{"compound": "Cmcm CrB(010) grown on C2/m Gd3BiO3(100)", "method": "r2SCAN+rVV10", "remark": "this method failed a lab check: work of separation", "work of separation W_sep [J/m²]": 2.22}
{"compound": "film of ScRh on diamond(100)", "method": "r²SCAN", "interface energy per unit area [J/m²]": 3.52}
{"compound": "Pt(111)/MgO(110) stack", "method": "r2SCAN+rVV10", "interfacial separation [Å]": 2.21}
{"compound": "AlTi on top of ZrO2", "method": "r²SCAN", "remark": "a learned potential made the glass", "work function of the metal surface exposed by separating the interface [eV]": 3.744, "work of separation W_sep without relaxation [J/m²]": 2.911}
{"compound": "Pnma YF3(010) deposited on I4/mmm Na4OI2(001)", "method": "r2SCAN+rVV10 with HSE06 band edges", "valence band discontinuity ΔEv (positive if higher in YF3) [eV]": -5.29, "conduction band discontinuity ΔEc (positive if higher in YF3) [eV]": 1.30}
{"compound": "Be3Ni on amorphous HfSiO4", "method": "r2SCAN with HSE06 band edges", "remark": "a learned potential made the glass; doubtful", "ΦBp [eV]": 4.74}
{"compound": "C2/m Ga2O3(100) grown on C2/c Ba2ZnO3(001)", "method": "r2SCAN+rVV10", "work of separation W_sep [J/m²]": 1.15, "shortest nearest-neighbor distance across the interface [Å]": 1.89, "interfacial dipole shift [eV]": 2.19}
{"compound": "YCu5 on 4H-SiC(0001)", "method": "r2SCAN with HSE06 band edges", "remark": "this method failed its lab check", "ΦBn [eV]": 1.07, "ΦBp [eV]": 2.07}